Calculated properties

Task: estimate the PBEsol ΔSCF on r2SCAN+rVV10 geometries result for a surface Rh atom (bonded to H and 9 Rh; level with the adsorbate-free surface's top heavy atom; one of 3 alike) beside reacted HBr (split into Br (on Rh) and H (on Rh)) on pristine Rh(111) (at a coverage of 1.01/nm²) (remark: other products may be lower).
Answer: Rh 3d5/2 core-level binding energy relative to EF (calibrated against one experimental peak) 306.79 eV and rhodium 3d5/2 core-electron binding energy shift (ΔCEBE) from the same level in the substrate -0.43 eV